Computed values

r²SCAN gives the Ni-Pd-Pt-In compound NiPdPtIn [F-43m] a shortest Ni–Pt bond length of 2.70 Å and a shortest Pd–In bond length of 2.70 Å.

r²SCAN predicts that La2Fe2Si2B [C2/m] has a shortest Fe–B bond length of 1.90 Å, a shortest Fe–Si bond length of 2.30 Å and a shortest La–B bond length of 2.79 Å.

r²SCAN predicts that the uranium ruthenium hydride URuH5 [Immm] has a shortest Ru–H bond length of 1.69 Å and a shortest U–H bond length of 2.37 Å.

r²SCAN+rVV10 predicts that the radium lead bromide RaPb2Br6 [P-31m] has a shortest Pb–Br bond length of 3.02 Å and a shortest Ra–Br bond length of 3.30 Å.

r²SCAN+U+rVV10 gives CoTcO4Cl [P-1] a shortest Tc–O bond length of 1.68 Å, a shortest Co–O bond length of 2.05 Å and a shortest Co–Cl bond length of 2.34 Å.

r²SCAN gives the uranium iron boride UFe3B2 [P6/mmm] a shortest Fe–B bond length of 2.08 Å and a shortest U–B bond length of 2.90 Å.

r²SCAN gives the Sc-Zr-Rh compound Sc2ZrRh [P4/mmm] a shortest Sc–Rh bond length of 2.78 Å and a shortest Sc–Zr bond length of 3.23 Å.

r²SCAN gives the barium palladium germanide BaPd3Ge2 [P6/mmm] a shortest Pd–Ge bond length of 2.56 Å and a shortest Ba–Ge bond length of 3.51 Å.

r²SCAN predicts that the rubidium thallium neptunium oxide Rb2Tl3NpO6 [C2/m] has a shortest Np–O bond length of 1.96 Å, a shortest Tl–O bond length of 2.47 Å and a shortest Rb–O bond length of 2.80 Å.

r²SCAN gives the Ta-W-Mo compound Ta2W5Mo [Pbam] a shortest Ta–Mo bond length of 2.75 Å and a W–W nearest-neighbor distance of 2.76 Å.

r²SCAN predicts that Ca2Ni2Ga [Immm] has a shortest Ni–Ga bond length of 2.40 Å and a shortest Ca–Ni bond length of 2.99 Å.

r²SCAN gives Y2Zn2In [P4/mbm] a Zn–Zn nearest-neighbor distance of 2.50 Å, a shortest Zn–In bond length of 2.85 Å and a shortest Y–Zn bond length of 3.02 Å.

r²SCAN+U gives La2NiRuO6 [R-3] a shortest Ru–O bond length of 2.00 Å, a shortest Ni–O bond length of 2.05 Å and a shortest La–O bond length of 2.39 Å.

r²SCAN gives the Ti-Ru-Ir-Pt compound TiRuIrPt [Pmmm] a shortest Ir–Pt bond length of 2.72 Å and a shortest Ti–Ru bond length of 2.72 Å.

r²SCAN predicts that AmZn5 [P6/mmm] has a Zn–Zn nearest-neighbor distance of 2.61 Å and a shortest Am–Zn bond length of 3.08 Å.

r²SCAN+U gives the iron hafnium fluoride Fe2HfF8 [I-42m] a shortest Fe–F bond length of 2.00 Å and a shortest Hf–F bond length of 2.01 Å.